PBE0-D3(BJ)/SMD//B3LYP-D4 gives the wet-etch step in which aqueous HF2⁻ breaks the Ge-H bond of SiGe (modeled as the cluster GeH(SiH3)2-H) (extra explicit H2O: 3, etchant: 1 mol/L, pathway: direct, no adduct) (remark: this method missed its lab check; ωB97M-V's barriers for Ge and SiGe are far above those from measured etch rates) a free energy of activation ΔG_act (25 °C, max. rise from reactants or any prior minimum) of 136.6 kJ/mol and a log10 of the Eyring rate constant per bond (s⁻¹) at 25 °C and 1 M etchant of -11.1.

LC-ωPBE-D3(BJ)/SMD//B3LYP-D4 predicts that the aqueous cleavage of the Si-N bond of Si(NH2)3-NHSiF3 (a cluster model of silicon nitride) by HF (3 further explicit waters, etchant at 1 mol/L, associative path) (remark: this method missed its lab check; probably overstates the barrier, as another protonated group would leave first; ωB97M-V's Si-N barriers are far below those from measured etch rates) has a free energy of activation ΔG_act (25 °C, max. rise from reactants or any prior minimum) of 88.2 kJ/mol and a log10 of the Eyring rate constant per bond (s⁻¹) at 25 °C and 1 M etchant of -2.7.

LC-ωPBE-D3(BJ)/SMD//B3LYP-D4 gives the splitting of GeF3-OSiH3 (model cluster for the oxide of SiGe) at its Ge–O bond with OH⁻ as the etchant in aqueous medium (1 M etchant, 3 more waters treated explicitly, associative channel) (remark: this method missed its lab check; rough, as its top isn't a saddle) a free energy of activation ΔG_act (25 °C, max. rise from reactants or any prior minimum) of 42.0 kJ/mol and a log10 of the Eyring rate constant per bond (s⁻¹) at 25 °C and 1 M etchant of 5.4.

ωB97M-V/C-PCM//B3LYP-D4 gives the aqueous cleavage of the Si-O bond of Si(OH)3-OSi(OH)3 (a cluster model of SiO2) by water (helped by HF) (3 further explicit waters, etchant at 1 mol/L, an alternative to the lowest path found, associative path) (remark: this method missed its lab check) a free energy of activation ΔG_act (25 °C, max. rise from reactants or any prior minimum) of 99.3 kJ/mol.

r²SCAN-D4/SMD//B3LYP-D4 gives the aqueous cleavage of the Si-O bond of Si(OH)-O at a corner of the cage Si4O6, whose other corners bear H (a cluster model of SiO2) by HF with H3O⁺ (3 additional explicit water molecules, 1 M preassociated etchant, associative pathway) (remark: this method missed its lab check) a free energy of activation ΔG_act (25 °C, max. rise from reactants or any prior minimum) of 44.4 kJ/mol and a log10 k (Eyring, per bond, k in s⁻¹, 25 °C, 1 M preassociated etchant) of 5.0.

r²SCAN-D4/SMD//B3LYP-D4 gives the aqueous HF/acetic acid etch step that breaks the Si-O bond of the SiO2 model cluster Si(OH)F2-OSiH3 (3 additional explicit water molecules, 1 M preassociated etchant, associative pathway) (remark: this method missed its lab check) a free energy of activation ΔG_act (25 °C, max. rise from reactants or any prior minimum) of 27.0 kJ/mol and a log10 k (Eyring, per bond, k in s⁻¹, 25 °C, 1 M preassociated etchant) of 8.1.

ωB97M-V/C-PCM//B3LYP-D4 gives the aqueous oxidation of the Ge-Ge bond of GeH2(GeH3)-GeH3 (a cluster model of germanium) by H2O2 with HCl (concerted oxidation pathway, 3 extra explicit waters, 1 mol L⁻¹ pre-associated etchant) (remark: this method missed its lab check; probably too high, as this functional overestimates saddles with a long O-O bond; ωB97M-V's barriers for Ge and SiGe are far above those from measured etch rates) a free energy of activation ΔG_act (25 °C, max. rise from reactants or any prior minimum) of 161.4 kJ/mol and a log10 k (Eyring, per bond, k in s⁻¹, 25 °C, 1 M preassociated etchant) of -15.5.

DLPNO-CCSD(T)/CBS//B3LYP-D4 plus ωB97M-V/SMD solvation gives HF-mediated In–P bond scission in the InP model cluster In(OH)2(H2O)-PH2 in water (explicit solvation by 3 further H2O, 1 mol dm⁻³ etchant, mechanism in which the metal first coordinates the new ligand) (remark: this method missed its lab check; the metal has fewer neighbors than in many solids, so may react far more easily than its film; the metal may hold too few waters; ωB97M-V's barriers on metals are below measured ones) a Gibbs energy of activation at 25 °C taken as the largest increase from the reactants or any preceding minimum on or off the reaction path of 85.3 kJ/mol and a log10 of the Eyring rate constant per bond (s⁻¹) at 25 °C and 1 M etchant of -2.2.